PBEsol gives LaYCd2 (Fm-3m) a Debye temperature from elastic constants of 188.0 K.
PBEsol gives triclinic AuKSe2O8 (P-1) a Debye temperature from elastic constants of 150.8 K.
PBEsol gives NiTiAl2 (P3m1) a Debye temperature from elastic constants of 361.5 K.
PBEsol gives Pt5IrSi3 (Amm2) a Debye temperature from elastic constants of 195.1 K.
PBEsol predicts that monoclinic Ag2GeS3 (Cc) has a Debye temperature from elastic constants of 221.5 K.
PBEsol gives monoclinic Cd3MgS2Te2 (Cm) a Debye temperature from elastic constants of 192.6 K.
r²SCAN predicts that orthorhombic TiTaC2 (Pmmn) has a Debye temperature from elastic constants of 704.1 K.
PBEsol predicts that orthorhombic Si4GeSn3 (Amm2) has a Debye temperature from elastic constants of 323.2 K.
MACE-MPA-0 (machine-learned potential) gives Y2HfTiN2O4 (C2) a Debye temperature from elastic constants of 512.1 K.
PBEsol gives Sr2PdAg (P4/mmm) a Debye temperature from elastic constants of 194.9 K.
PBEsol gives rhombohedral PbMgSSe (R3m) a Debye temperature from elastic constants of 267.7 K.
PBEsol predicts that tetragonal CaLiSb (P4/nmm) has a Debye temperature from elastic constants of 308.3 K.